Calculated properties

Formula & Symmetry & System & Theory & Remark & Result \\
\hline
orthorhombic SbAs & Imm2, orthorhombic & - & HSE12s & doubtful & N(E) within ~0.4 eV of E$_F$ 0.085 states/eV per atom \\
Mg2ZrMnN4 & P2/m & on the lattice of Mg2ZrTiN4 & AM05 & - & magnetic moment per atom 0.37 Bohr magnetons per atom \\